Calculations on Sr3(BO3)2 (strontium orthoborate) (R-3c) (temperature: 300) with Boltzmann equation in the hybrid HSE06 yield an average phonon linewidth-to-frequency ratio at 300 K from the Boltzmann transport equation with HSE06 of 8.46 %.